- m-HfO2, point defect Ir_i, in its lowest form at each charge: HSE06 hybrid DFT (remark: the supercell may bias an open shell's anisotropy; not checked against measurements) formation energy shift per percent of tensile biaxial (001) strain, q = +2, at EF = EV -165 meV/%, strain sensitivity of the charged-state formation energy at the VBM, q = +2, uniaxial tensile stress along [100], signed per unit tensile strain -43 meV/%